Calculations on an O atom (bonded to 3 Ga; 2.78 Å from the defect) at an O vacancy holding two H (charge +2; as one H on metal and a hydroxyl; the missing O was bonded to 3 Ga; nearest metals Ga at 1.7 Å, Ga at 2.1 Å, Ga at 2.9 Å, Ga at 3.3 Å and Ga at 3.4 Å) in Ga2O3 in the amorphous state with LAK on r2SCAN geometries (remark: such values missed their lab check; a learned potential made the glass) yield an oxygen-17 quadrupolar coupling C_Q of 5.96 MHz.